Computed values

compound, symmetry, functional, formation energy [eV/atom]
LaGdN2, R-3m, r2SCAN, -1.62
C4H4B2N20, P-1, r2SCAN+rVV10, 0.24